Task: estimate the GGA-PBE result for AlO3Sc (R32).
Answer: energy of formation -3.20 eV per atom

Q: What does GGA-PBEsol give for AlGa2N3 (P3m1) (under 6 GPa pressure)?
A: The lattice constant a is 3.128 Å, the lattice constant c is 15.21 Å, the density is 5.369 g/cm³, the mean distance to the nearest neighbour is 1.902 Å, the shortest distance from Ga to its first shell of neighbours is 1.915 Å and the longest distance from Ga to its first shell of neighbours is 1.941 Å.

Measurements on AsMn (P63/mmc) find a saturation moment per atom of 1.7 μB (NiAs type, 0 K).
Task: estimate the SCAN result for α-AsMn (P63/mmc).
Answer: net moment 1.71 μB per atom

Experiment gives MgS (Fm-3m) a refractive index of 2.268 (at 589 nm, 298 K). Experiment gives MgS (rock-salt, Fm-3m) an electronic permittivity of 5.11.
Q: What does AM05 give for MgS (P63mc)?
A: The mean electronic relative permittivity is 4.041, the long-wavelength refractive index (mean over directions) is 2.010 and the birefringence (extraordinary less ordinary index) is 0.013.